Computed values

Within r2SCAN+rVV10 with HSE06 band edges, P-3m1 Nd2O2Se(0001) on Pmn21 Cu2HgSiSe4(010) (remark: 4f levels left out) is found to have a valence offset (film less substrate) of -0.148 eV and a conduction offset (film less substrate) of 1.79 eV.
a Mg<sub>4</sub>Ta<sub>2</sub>O<sub>9</sub>(0001)/La<sub>2</sub>SiO<sub>5</sub>(010) stack was studied in r2SCAN+rVV10 with HSE06 band edges, where its valence offset (film less substrate) equals -0.639 eV and its conduction offset (film less substrate) equals -0.994 eV.
In the lab, the interface of Si with Pr2O3 shows a valence band offset of 1.1 eV (Si's edge is the higher, film, XPS) and a conduction band offset of 1.1 eV (Pr2O3's edge is the higher). a trigonal Pr<sub>2</sub>O<sub>3</sub>(0001)/Si(111) stack, coincidence cell 2 was studied in r2SCAN+rVV10 with HSE06 band edges (remark: 4f levels left out), where its valence offset (film less substrate) equals -2.14 eV and its conduction offset (film less substrate) equals 1.94 eV.
a PbTe(110)/NbFeSb(110) stack was studied in r2SCAN+rVV10 with HSE06 band edges, where its valence offset (film less substrate) equals -0.0886 eV and its conduction offset (film less substrate) equals -0.959 eV.